When the Y vacancy (V_Y) in cubic Y₂O₃ (space group Ia3̄, #206) (Y site with 6 O ligands, mean bond length 2.28 Å, net spin moment 1 μB when the charge is 0 and 0 μB when it is -1) is calculated with HISS (remark: one charge is never the lowest (negative U)), the mass-weighted displacement ΔQ between the charge states (0/-1) is 2.92 amu^½ Å and the largest displacement of an atom between the charge states (0/-1) is 0.14 Å.
We ran ωB97M-V/SMD//B3LYP-D4 on the Si-O bond of Si(OH)₂-O in the Si(OH)₂O(SiH₂O)₄ ring broken by aqueous HF₂⁻, as a cluster model of SiO₂ (1 M etchant, 3 more waters treated explicitly, associative channel) (remark: this method missed its lab check; the change with temperature is unreliable; rough, as its top isn't a saddle) and found that its Gibbs energy barrier at 80 °C (largest rise from the reactants or any minimum reached first) is 49.5 kJ/mol and its log10 of the Eyring rate per bond in s⁻¹ (80 °C, 1 mol/L of etchant) is 5.6.
We ran rev-vdW-DF2 on Si₂H₆* on Co/Si-terminated CoSi(100) bearing 1.3 pre-adsorbed N,N′-diisopropylacetamidinate (iPr-amd) ligands per nm² (1.56 nm² cell, iPr-amd: N,N'-diisopropylacetamidinate) (remark: it may split as it lands) and found that its net Bader charge on the adsorbate is -0.18 e, its work function change on adsorption is 0.22 eV and its highest harmonic wavenumber of the adsorbate is 2061 cm-1.
We ran RPBE//r2SCAN+rVV10 on the etch step (*O)SiF3 + HF(g) + HF(g) → *OH + HF(g) + SiF4(g) (HF breaking the last Si-O back bond, with a second HF as the proton's relay; once the site has reacted with 2 HF; the site also has a dative bond to *NH2) on amorphous Si2N2O with 1.7 NH2, 3.4 OH and 3.4 NH per nm² (at the Si that starts bonded to F at 1.64, F at 1.64, F at 1.67, N at 1.75 and O at 1.77 Å, whose 1.77 Å bond breaks, 1.18 nm² cell) (remark: r2SCAN+rVV10 missed its lab check on barriers; a higher saddle may lie on the way; its edge-sharing tetrahedra may be unusually reactive; one patch of a glass that a learned potential made; one site of one small amorphous model; the by-product is still bonded; the reference surface relaxed to a lower form; the relay never takes the proton; the surface is metastable, as it has a lower form) and found that its reverse barrier (from the adsorbed products) is 1.95 eV.
When CaCuSn (space group Imm2) (r2SCAN structure, axes a < c < b) is calculated with r2SCAN, the mean Fermi velocity is 5.50 ×10⁵ m/s.
We ran r2SCAN on a Ga atom (neighbours O at 1.81, 1.82, 1.88 and 1.90 Å; nearest metal Zn at 2.83 Å; 3.18 Å from the defect) at an O vacancy (charge +1; the missing O was bonded to 1 Ga and 3 Zn; nearest metals Ga at 1.7 Å, Zn at 2.0 Å, Zn at 2.6 Å, Zn at 2.8 Å and Ga at 3.2 Å) in a-GaZnO (Ga:Zn = 1:5) (remark: a learned potential made the glass; this form is never the stable one in HSE06) and found that its net s spin on the atom (in its PAW sphere) is -0.001 electrons, its net p spin on the atom (in its PAW sphere) is -0.002 electrons and its net d spin on the atom (in its PAW sphere) is 0.001 electrons.
When IrCl(CO)₃ + HI → IrHClI(CO)₃ (gas phase, oxidative addition) is calculated with ωB97X-D3(BJ) (remark: the path may end in a higher isomer of the product), the Hirshfeld charge on the Ir in the product is 0.12 e.
When the reaction Ru(C6H6)(chd)* → Ru(chd)* + C6H6* on Al-terminated RuAl(100) precovered with 16.1 H per nm² (1.61 nm² cell, chd: 1,3-cyclohexadiene) is calculated with rev-vdW-DF2 (remark: this method missed its lab check on clean surfaces' barriers; any barrier to entering the layer is left out; DFT didn't follow the whole path), the energy of the transition state relative to the gas-phase reactant is -0.44 eV.
We ran r2SCAN+rVV10 on 2-atom Co cluster on α-SiO₂(101) (cristobalite) with a surface Cl density of 4.9 nm⁻² (most stable configuration found, no reaction with the surface) (remark: this method missed its lab check; an atom lies within the surface; includes the cost of raising sunken adatoms to the surface; rests on an intact structure that is metastable against reacting with the surface; the flat form may be barely stable, or a saddle) and found that its binding energy per atom against isolated adatoms (positive if bound) is 0.66 eV and its energy to detach one atom as an isolated adatom is 1.32 eV.
We ran LAK on r2SCAN geometries on Ge (Fd-3m) with Cd on 3.12% of the Ge sites (1.4×10²¹ cm⁻³) (periodic array of neutral dopants, at the undoped r2SCAN lattice, no spin-orbit coupling, conduction band edge taken at L) (remark: not checked against measurements) and found that its number of free holes per dopant is 2.
When a Ga atom (in C2H6Ga; bonded to 2 C, and to 4 W of the surface) of the adsorbed product of the step GaMe3 → GaMe2* + Me* on bare (110)-oriented tungsten surface (surface concentration Γ = 0.88 nm⁻²) is calculated with RPBE ΔSCF on r2SCAN+rVV10 geometries (remark: its lab check passed, but had no case like this; its calibration, in a metal, may not carry over; the product may have lower forms), the core-level Ga 2p3/2 binding energy (from the Fermi level, calibrated to one measured line) is 1116.10 eV.
When Mn on the Ga site (Mn_Ga) in wurtzite GaN (charge +1, spin 3/2, about Cs symmetry, nucleus: Ga with 4 N at 1.93 to 2.01 Å, 3.21 Å from the atom with the most spin) is calculated with HSE06 (remark: the isotropic part lacks core polarization), the isotropic ⁶⁹Ga hyperfine coupling a is 18.3 MHz and the axial ⁶⁹Ga hyperfine coupling b (A∥ = a + 2b) is 1.08 MHz.
When Mo-site Fe paired with a neighbouring Se vacancy in free-standing ML 2H-MoSe₂ is calculated with r2SCAN+rVV10 + SOC (remark: such values missed their lab check), the transition level above valence band (+1/0) is 0.10 eV, the transition level below conduction band (+1/0) is 1.36 eV, the transition level relative to the vacuum level (+1/0) is -5.38 eV, the transition level above valence band (0/-1) is 1.04 eV, the transition level below conduction band (0/-1) is 0.43 eV and the transition level relative to the vacuum level (0/-1) is -4.44 eV.
We ran r2SCAN on HSE06 geometries on Be on Ga's site next to In on Ga's site in β-Ga2O3 (space group C2/m) (charge 0, spin 1/2, on the Ga site with 4 O at a mean 1.84 Å and the Ga site with 6 O at a mean 2.00 Å, about C1 symmetry, nucleus: Ga with 6 O at 1.91 to 2.10 Å, 2.1 Å from the atom with the most spin) and found that its quadrupole coupling eQVzz/h of ⁶⁹Ga is 16.7 MHz and its net spin on the atom (in its Voronoi cell) is -0.007 electrons.
When the aqueous cleavage of the Y-O bond of Y(OH)2(H2O)-OY(OH)2(H2O) (a cluster model of Y2O3) by HCl (3 further explicit waters, etchant at 1 mol/L, its parts already together, a path on which the metal first binds the new group) is calculated with PBE0-D3(BJ)/SMD//B3LYP-D4 (remark: this method missed its lab check; the metal has fewer neighbors than in many solids, so may react far more easily than its film; the metal may hold too few waters; ωB97M-V's barriers on metals are below measured ones; forms with a further bridge, which can be much lower, were left out), the log10 of the Eyring rate per bond in s⁻¹ (25 °C, 1 mol/L of preassociated etchant) is 5.1.
We ran r2SCAN + harmonic transition-state theory on a •Ge≡Si3 dangling-bond center close to the SiO₂/relaxed Si₀.₇₅Ge₀.₂₅(001) interface (0.5 Å into the Si0.75Ge0.25 from interface 2, total charge 0, reaction: Ge• + H2O → Ge-OH + H) (remark: one path at one site in one model; the released atom ends up bonded, not free; an end point may not be fully relaxed; only H's modes are counted; no tunnelling; not checked against measurements) and found that its kinetic isotope effect on the forward rate, hydrogen over deuterium (at 125 °C) is 6.8 and its kinetic isotope effect on the forward rate, hydrogen over deuterium (at 400 °C) is 3.1.
We ran HSE06 on an Al vacancy near the interface of pseudomorphic Al0.5Ga0.5N on GaN(0001) (3.5 Å into the Al0.5Ga0.5N from interface 2, the N face, (000-1), of GaN against Al0.5Ga0.5N, at a site bonded to 4 N) (remark: one site in one model; this method missed its lab check) and found that its isotropic N-14 hyperfine coupling of the atom with the most spin (charge state -1) is 17.2 MHz.
When Ge on the Zn site (Ge_Zn) in orthorhombic ZnMgO₂ (space group Pmc2₁, #26) (ordered phase of the alloy) is calculated with HSE06 (remark: this charge state isn't settled), the distance from the Ge atom to its nearest neighbour, O (charge +2) is 1.77 Å, the displacement of the Ge atom from the lattice site (charge +2) is 0.01 Å, the distance from the Ge atom to its nearest neighbour, O (charge 0) is 1.92 Å and the displacement of the Ge atom from the lattice site (charge 0) is 0.06 Å.
We ran optB88-vdW//rev-vdW-DF2 on the reaction Hf(CpH)(NH2)CpCl* → Hf(CpH)(NH2)(Cp)* + Cl* on Hf/N-terminated HfN(100) (remark: this method puts whole depositions too far uphill) and found that its reaction energy (each species adsorbed separately) is 0.03 eV.
We ran r2SCAN-D4/SMD//B3LYP-D4 on Si-O scission by HF₂⁻(aq) in Si(OH)₃-OSi(CH₃)₃ (silylated oxide/low-k cluster model) (1 M etchant, 3 more waters treated explicitly, associative channel) (remark: this method missed its lab check) and found that its Gibbs energy barrier at 25 °C (largest rise from the reactants or any minimum reached first) is 86.5 kJ/mol and its log10 of the Eyring rate per bond in s⁻¹ (25 °C, 1 mol/L of etchant) is -2.4.
We ran LDA on the Ruddlesden-Popper phase Ba₅Hf₄O₁₃ (stress-free, space group Ccce, the ideal Ruddlesden-Popper cell's axes a ≤ b) (remark: not checked against measurements; its symmetry isn't settled) and found that its mean bond angle at the anions that join octahedra is 177.3 degrees.
We ran r2SCAN+rVV10 on a free-standing (011) film of 8 cation layers cut from antipolar orthorhombic (Pbca) Hf0.5Zr0.5O2 (indexed on a 10.0 × 5.2 × 5.1 Å cell, Hf and Zr in alternate planes, with 3 H2O taken up on each face per 73 Å² cell) (remark: not checked against measurements; sensitive to the arrangement of H) and found that its spacing between cation layers 7 and 8 (counted from the face with the higher vacuum level) is 1.745 Å.
When a parallel bilayer of WSi2N4 in AbBcBbA AbBcBbA stacking (under a vertical pressure of 4 GPa, sites lettered from the bottom, anions in capitals) is calculated with rev-vdW-DF2 (remark: not checked against measurements), the energy (enthalpy) relative to AbBcBbA BcCaCcB stacking is 138.55 meV per unit cell and the interlayer spacing between the facing atomic planes is 3.143 Å.
When a pair made of Na in an interstitial position and Au on a lattice site (Naᵢ–Au_Si) in Si-I (charge -2, atom: Si with 3 Si at 2.32 to 2.40 Å, 1 Au at 2.44 Å and 1 Na at 2.76 Å, 2.4 Å from the defect) is calculated with HSE06 ΔSCF on r2SCAN geometries (remark: such values missed their lab check; one k-point can split like atoms by about 0.3 eV; the frozen core may make Si's shifts 10 to 20% too large), the core-level Si 2p binding-energy shift (relative to the perfect crystal) is -1.21 eV.
We ran r2SCAN+rVV10//rev-vdW-DF2 on SiCl₄ adsorbed on (111)-oriented, Ni/Si-terminated NiSi after prior adsorption of 2.6 PF₃ per nm² (cell cross-section 1.16 nm^2) (remark: the same calculation in rev-vdW-DF2 missed its lab check on clean surfaces) and found that its adsorption energy (negative if bound) is -0.44 eV and its change in adsorption energy from the clean surface (positive if weaker) is 0.00 eV.
When the gas-phase dissociation ScCl3(NCMe)⁻ (rearranged) → ScCl2(NCMe)⁻ (rearranged) + Cl (NCMe: acetonitrile) is calculated with ωB97M-V//ωB97X-D3(BJ) (remark: not checked against measurements), the dissociation energy at 0 K is 2.98 eV.
We ran r2SCAN on an In atom (bonded to 6 O; 2.88 Å from the defect) at interstitial H (charge +1; as a hydroxyl; nearest metals Zn at 2.4 Å, Zn at 2.4 Å, Zn at 2.5 Å, Zn at 2.8 Å and Zn at 2.8 Å) in a-InZnO (In:Zn = 1:5) (remark: not checked against measurements; a learned potential made the glass; without the cell's charged background, about 0.2 eV higher per unit of positive charge; with the core hole its sign may differ) and found that its initial-state In 1s binding-energy shift (relative to its element's mean in the defect-free film) is -0.03 eV and its initial-state In 1s binding-energy shift (relative to the same atom without the defect) is 0.34 eV.
When the etch step (*C)2(*CH)CH + H(g) → (*C)2CH2 + *CH• (H• breaking the C-C dimer bond) on dimerized diamond(100)-(2×1) surface with a full monolayer of H, one per dimer atom (1.01 nm^2 surface supercell) is calculated with RPBE//r2SCAN+rVV10 (remark: not checked against measurements), the adsorption energy before reaction (negative if bound) is 0.08 eV and the reaction energy (from the separated reactants to the product) is -0.40 eV.
We ran HSE06 on a silicon vacancy near the interface of SiO₂ with the two polar faces of 4H-SiC in model 3 (5.8 Å into 4H-SiC from interface 1 (Si face, (0001), 4H-SiC/SiO₂), site bonded to 4 C) (remark: one site in one model) and found that its net spin moment (charge state -2) is 2 μB, its shortest distance across the vacancy, C-C (charge state -2) is 3.16 Å and its largest Hirshfeld spin of one atom, on C (charge state -2) is 0.54 μB.
When W on the Hf site (W_Hf) in orthorhombic HfO₂ (space group Pca2₁, #29) (charge -1, spin 3/2, about C1 symmetry, nucleus: Hf with 7 O at 2.04 to 2.23 Å, 3.41 Å from the atom with the most spin) is calculated with r2SCAN on HSE06 geometries (remark: the electron may be partly the host's own), the net spin on the atom (in its Voronoi cell) is 0.008 electrons.
When a bilayer of GaSe-type Ga2SeTe (Te-Ga-Ga-Se from the bottom) on GaSe-type Ga2SeTe (Se-Ga-Ga-Te from the bottom) midway between AbbA BaaB and AbbA CbbC stacking (site order: bottom to top, uppercase = anion) is calculated with rev-vdW-DF2 (remark: not checked against measurements; sensitive to the choice of valence shells), the energy relative to AbbA BaaB stacking is 20.76 meV per unit cell and the interlayer spacing between the facing atomic planes is 3.604 Å.
We ran HSE06 (partly with r2SCAN force constants) + T-matrix on Fe in an interstitial position (Feᵢ) in w-AlN (+1 charge state with 3 unpaired e⁻) (remark: not checked against measurements; the defect's scattering is probably a little low; a charged defect's resonance can depend on the cell's size; leaves out scattering by the defect's spin or reorientation) and found that its lowest resonant phonon-scattering frequency (sharp or broad, from the scattering phase shifts) is 5.1 THz.